Simulation summary

crystal  symmetry  system  theory  remark  computed band gap narrowing [eV]  valence band edge relative to the perfect crystal's [eV]  conduction band edge relative to the perfect crystal's [eV]
hexagonal zinc sulphide  P63mc, hexagonal  prism-plane stacking fault with (11-20) fault plane, displacement vector 1/2[1-101], one fault every 31 Å  TASK on r2SCAN geometries  not checked against measurements; a shift away from the gap comes only from the repetition  0.056  0.066  0.010
hexagonal gallium nitride  P63mc, hexagonal  intrinsic I2 fault on the (0001) plane, periodic images 52 Å apart  r2SCAN  not checked against measurements  0.069  0.037  -0.032
cubic gallium phosphide  F-43m, cubic  (110) antiphase boundary, periodic faults 30 Å apart, after lateral sliding from ideal registry, at +3% strain along the plane normal, accounting for work done against the constant tensile load  TASK on r2SCAN geometries  not checked against measurements  0.510  0.373  -0.137
cubic gallium arsenide  F-43m, cubic  (110) antiphase boundary, after lateral rigid-body translation from the ideal structure, 2% in-plane biaxial tensile strain, fault spacing 30 Å  TASK on r2SCAN geometries  not checked against measurements  0.309  0.293  -0.016
hexagonal indium nitride  P63mc, hexagonal  (10-10) IDB*, ε∥ = +2% (biaxial, in-plane, tension positive), repeat distance 30 Å  r2SCAN  not checked against measurements  0.096  0.097  0.000
cubic indium phosphide  F-43m, cubic  intrinsic stacking fault (ISF) on (111), normal strain of +3% across the plane (positive = tensile), σ⊥ held at the resulting value and its work included, one per 49 Å in a periodic cell  r2SCAN  not checked against measurements; a shift away from the gap comes only from the repetition  -0.003  0.007  0.010
cubic germanium  Fd-3m, cubic  intrinsic stacking fault (ISF) on (111), biaxially compressed by 2% in the plane, recurring with a period of 46 Å  HSE06 on r2SCAN geometries  not checked against measurements; a shift away from the gap comes only from the repetition  0.013  0.043  0.030
AlAs  F-43m  intrinsic stacking fault on (111), under 2% compressive biaxial strain in the plane, repeated every 46 Å  TASK on r2SCAN geometries  not checked against measurements; a shift away from the gap comes only from the repetition  -0.025  0.020  0.044
cubic zinc selenide  F-43m, cubic  hexagonal stacking band of 4 layers on (111), both interfaces combined, period 52 Å  TASK on r2SCAN geometries  not checked against measurements; a shift away from the gap comes only from the repetition  -0.007  0.011  0.018
AlN  P63mc  prismatic stacking fault on (11-20), with a shift of 1/2[1-101], repeated every 30 Å  TASK on r2SCAN geometries  not checked against measurements; a shift away from the gap comes only from the repetition  0.193  -0.002  -0.195
CdS  P63mc  I2 stacking fault on (0001), under 2% tensile biaxial strain in the plane, repeated every 46 Å  r2SCAN  not checked against measurements  0.037  0.012  -0.025
SiC  P63mc  prismatic stacking fault on (11-20), with a shift of 1/2[1-101], repeated every 31 Å  r2SCAN  not checked against measurements  0.098  0.082  -0.016